Ni2GaS3 in Cc, no. 9 by r²SCAN+U and PBEsol+U (remark: signs depend on the cell's orientation) -> piezoelectric strain coefficient d11 -7.1 pC/N, piezoelectric strain coefficient d12 2.8 pC/N, piezoelectric strain coefficient d13 5.2 pC/N, piezoelectric strain coefficient d15 7.9 pC/N, piezoelectric strain coefficient d24 0.3 pC/N, piezoelectric strain coefficient d26 11.3 pC/N